DFT results

aminated m-HfO$_{2}$(001) with 3.8 bridging NH$_{2}$/nm² and 3.8 bridging OH/nm², reaction O-H* + MoCl5 → O-MoCl4* + HCl, 1.06 nm² cell, gas at 10 Pa
functional: transition-state theory on optB88-vdW//r²SCAN+rVV10
remark: r2SCAN+rVV10 missed its lab check on sticking probabilities; the slab has a lower form; with estimated vibrations
log10(k$_{rev}$/s⁻¹) at 250 °C: 10.2
log10 of the reaction probability per impingement at T = 250 °C: 0.0

pristine (100) surface of TiN, reaction MoCl5 → MoCl4* + Cl* at a full inhibitor layer of diethyl disulfide (bound by Et2S2 → 2 C2H5S*; 2.8 per nm²), 1.78 nm² cell, gas at 10 Pa
functional: transition-state theory on optB88-vdW//r²SCAN+rVV10
remark: not checked against measurements; from a constrained structure, not a true saddle; other bonds change too; the top may be a constrained point on the way into the layer; with estimated vibrations
log10(k$_{rev}$/s⁻¹) at 400 °C: 6.9

bare Cu(111) surface, reaction C8H17S* + H2O → OctSH + OH* at a full inhibitor layer of 1-octanethiol (bound by OctSH → C8H17S* + ½ H2; 6.1 per nm²), 1.48 nm² cell, gas at 10 Pa
functional: transition-state theory on r²SCAN+rVV10
remark: this method missed its lab check on layers' densities and losses; a higher saddle may lie on the way; a lower path may exist
log10(k$_{rev}$/s⁻¹) at 250 °C: 10.2
log10 of the reaction probability per impingement at T = 250 °C: -18.2

bare W(110) surface, reaction Zr(NMe2)4 → C8H23N4Zr* + H* (by C-H scission; Zr(NMe2)4 = tetrakis(dimethylamido)zirconium) at a full inhibitor layer of aniline (bound by aniline → C6H6N* + ½ H2; 2.7 per nm²), less one molecule per cell,, 1.48 nm² cell, gas at 10 Pa
functional: transition-state theory on r²SCAN+rVV10
remark: not checked against measurements; with estimated vibrations
log10(k$_{rev}$/s⁻¹) at 250 °C: 0.4
log10 of the reaction probability per impingement at T = 250 °C: -6.2